With r2SCAN-D4//ωB97X-D3(BJ), we obtain for the gas-phase dissociative ionization e⁻ + Mg(NEt2)(OH) → Mg(OH) + NEt2⁺ (rearranged) + 2 e⁻ (remark: not checked against measurements) a thermochemical threshold at 0 K of 7.98 eV.
Calculations on dissociative electron ionisation of an isolated (CF$_{3}$)$_{2}$CO molecule giving neutral CF$_{3}$C(O)CF$_{2}$, F⁺ and 2 outgoing electrons (parent molecule: hexafluoroacetone) with B2GP-PLYP-D3(BJ)//ωB97X-D3(BJ) (remark: this method's mean absolute error is over its lab check's limit) yield a thermochemical threshold at 0 K of 22.09 eV.
With B2GP-PLYP-D3(BJ)//ωB97X-D3(BJ), we obtain for dissociative electron ionisation of an isolated Ti(O)H molecule giving neutral TiH, O⁺ and 2 outgoing electrons (remark: not checked against measurements) a thermochemical threshold at 0 K of 20.82 eV.
Calculations on the gas-phase dissociative electron attachment e⁻ + AlMe3(PMe3) → AlMe2(PMe3) + CH3⁻ with r2SCAN-D4//ωB97X-D3(BJ) (remark: not checked against measurements) yield a thermochemical threshold at 0 K of 3.37 eV.
With B2GP-PLYP-D3(BJ)//ωB97X-D3(BJ), we obtain for the gas-phase dissociative ionization e⁻ + BEtCl2 → BEtCl⁺ + Cl + 2 e⁻ (remark: not checked against measurements) a thermochemical threshold at 0 K of 11.69 eV.
With ωB97M-V//ωB97X-D3(BJ), we obtain for the gas-phase dissociative electron attachment e⁻ + ScCl3(PH3) → ScCl3⁻ + PH3 (remark: not checked against measurements) a thermochemical threshold at 0 K of -1.06 eV.
With B2GP-PLYP-D3(BJ)//ωB97X-D3(BJ), we obtain for the gas-phase dissociative ionization e⁻ + Ir(EtCp)(CO) → Ir(EtCp)⁺ + CO + 2 e⁻ (remark: not checked against measurements; a ground state's spin is unsure) a thermochemical threshold at 0 K of 9.25 eV.
With r2SCAN-D4//ωB97X-D3(BJ), we obtain for dissociative electron attachment to gas-phase SeOF yielding SeO⁻ + F (remark: not checked against measurements) a thermochemical threshold at 0 K of 2.11 eV.
Calculations on the gas-phase dissociative ionization e⁻ + HfBr(NMe2) → HfBr + NMe2⁺ + 2 e⁻ with r2SCAN-D4//ωB97X-D3(BJ) (remark: not checked against measurements; the spin-orbit correction may lower a closed shell slightly too much; a ground state's spin is unsure; the ion is taken intact, though it has a lower isomer) yield a thermochemical threshold at 0 K of 12.71 eV.
Calculations on the gas-phase dissociative ionization e⁻ + Si(iBu)Cl2 → SiCl2⁺ + iBu + 2 e⁻ with B2GP-PLYP-D3(BJ)//ωB97X-D3(BJ) (remark: not checked against measurements) yield a thermochemical threshold at 0 K of 11.48 eV.
With B2GP-PLYP-D3(BJ)//ωB97X-D3(BJ), we obtain for the gas-phase dissociative ionization e⁻ + RhCp(NMe3) → Rh(NMe3) + Cp⁺ + 2 e⁻ (remark: not checked against measurements) a thermochemical threshold at 0 K of 11.67 eV.
Calculations on the gas-phase EI fragmentation of Mg(allyl) giving [allyl]⁺ + Mg + 2e⁻ with PBE0-D3(BJ)//ωB97X-D3(BJ) (remark: not checked against measurements) yield a thermochemical threshold at 0 K of 8.83 eV.
Calculations on the gas-phase dissociative electron attachment e⁻ + SiMe2(nBu) → SiMe(nBu)⁻ + CH3 with ωB97M-V//ωB97X-D3(BJ) (remark: not checked against measurements) yield a thermochemical threshold at 0 K of 2.22 eV.
With PBE0-D3(BJ)//ωB97X-D3(BJ), we obtain for the gas-phase dissociative electron attachment e⁻ + H2CN → HCN + H⁻ (parent molecule: methaniminyl radical) (remark: not checked against measurements) a thermochemical threshold at 0 K of 0.73 eV.
With r2SCAN-D4//ωB97X-D3(BJ), we obtain for the gas-phase ion-pair formation e⁻ + ZnCl(NEtMe) → Zn(NEtMe)⁺ + Cl⁻ + e⁻ (remark: not checked against measurements) a thermochemical threshold at 0 K of 8.07 eV.
With ωB97M-V//ωB97X-D3(BJ), we obtain for dissociative electron ionisation of an isolated SbF$_{2}$Br molecule giving neutral SbF$_{2}$, Br⁺ and 2 outgoing electrons (remark: not checked against measurements) a thermochemical threshold at 0 K of 14.64 eV.
With B2GP-PLYP-D3(BJ)//ωB97X-D3(BJ), we obtain for the EI fragmentation pathway TaF + e⁻ → Ta⁺ + F + 2e⁻ (gas phase) (remark: not checked against measurements; spin-contaminated; an atom's spin-orbit lowering may be too small) a thermochemical threshold at 0 K of 13.49 eV.
With ωB97M-V//ωB97X-D3(BJ), we obtain for the gas-phase dissociative electron attachment e⁻ + HCOOH → O2CH + H⁻ (parent molecule: formic acid) (remark: not checked against measurements) a thermochemical threshold at 0 K of 3.99 eV.
With B2GP-PLYP-D3(BJ)//ωB97X-D3(BJ), we obtain for electron ionization of gaseous Ni(C$_{2}$H$_{4}$)(CO) with neutral loss of Ni(CO) to leave C$_{2}$H$_{4}$⁺ and 2 free electrons (remark: not checked against measurements) a thermochemical threshold at 0 K of 12.07 eV.
Calculations on the gas-phase ion-pair formation e⁻ + Pt(MeCp)Me2 → Pt(MeCp)Me⁺ + CH3⁻ + e⁻ with PBE0-D3(BJ)//ωB97X-D3(BJ) (remark: not checked against measurements) yield a thermochemical threshold at 0 K of 9.37 eV.
With B2GP-PLYP-D3(BJ)//ωB97X-D3(BJ), we obtain for dissociative electron ionisation of an isolated SiHClBr molecule giving neutral SiHCl, Br⁺ and 2 outgoing electrons (remark: not checked against measurements) a thermochemical threshold at 0 K of 14.36 eV.
With ωB97M-V//ωB97X-D3(BJ), we obtain for the TaF$_{4}$ + H⁻ channel of DEA to gaseous TaHF$_{4}$ (remark: not checked against measurements) a thermochemical threshold at 0 K of 2.14 eV.
Calculations on dissociative electron attachment to gas-phase ZrClBr$_{3}$ yielding ZrBr$_{3}$⁻ + Cl with PBE0-D3(BJ)//ωB97X-D3(BJ) (remark: not checked against measurements; a ground state's spin is unsure) yield a thermochemical threshold at 0 K of 3.33 eV.
With B2GP-PLYP-D3(BJ)//ωB97X-D3(BJ), we obtain for the gas-phase dissociative electron attachment e⁻ + GaMe2(AsH3) → GaMe2⁻ + AsH3 (remark: not checked against measurements) a thermochemical threshold at 0 K of -0.68 eV.